Simulation summary

* thallium strontium lead bromide (Tl2SrPbBr6) [R3]: HSEsol (remark: doubtful: it includes the strain energy of another functional's geometry) ΔH_mix relative to TlPbBr3 (R3c) and TlSrBr3 (R3c) 4.273 meV atom⁻¹